First-principles data

Within DFT-PBEsol, In(Ge) in trigonal Ge (P-3m1) (sublattice concentration 1/36) is found to have a lattice parameter a of 4.018 Å, a cell length c of 6.624 Å, a doped-site bond distance d_avg, averaged over the 4 nearest neighbours of 2.561 Å and a relative change in volume per atom of 0.336 %.